| Crystal | Case | Method | Remark | BE(Hf 4f7/2) relative to E_vac of the surface prior to adsorption (single-line experimental calibration) [eV] |
|---|---|---|---|---|
| hydroxylated monoclinic HfO2(001) surface (7.6 bridging OH/nm²) | surface Hf atom (bonded to 6 O, and to N of the adsorbate; 1.1 Å below the adsorbate-free surface's top heavy atom) beside intact adsorbed aniline, surface coverage 0.95 nm⁻² | HSE06 ΔSCF on r2SCAN+rVV10 geometries | its lab check passed, but had no case like this; its calibration, in a metal, may not carry over; less sure for a transition metal in a compound | 21.26 |